Formula; System; Method; Mean Born effective charge of Al (perpendicular to c) [e]; Mean Born effective charge of Al (along c) [e]; Mean Born effective charge of Y (perpendicular to c) [e]; Mean Born effective charge of Y (along c) [e]; Mean Born effective charge of N (perpendicular to c) [e]; Mean Born effective charge of N (along c) [e]
yttrium-doped wurtzite AlN (50% of cation sites); stress-free, one quasi-random Al24Y24N48 cell; r²SCAN+rVV10; 2.65; 2.73; 3.16; 3.39; -2.90; -3.06